Calculated properties

Task: estimate the SCAN result for Ce2U2B3C5 (space group Pmm2) (remark: doubtful: it includes the strain energy of another functional's geometry).
Answer: formation energy referenced to the Pmm2 phases of U4B3C5 and Ce4B3C5 10.08 meV per atom

Task: estimate the DFT (PBEsol) result for CeU3B3C5 (space group Pmm2) (remark: doubtful: the cell and its end members may not have kept one structure).
Answer: formation energy referenced to the Pmm2 phases of U4B3C5 and Ce4B3C5 11.09 meV per atom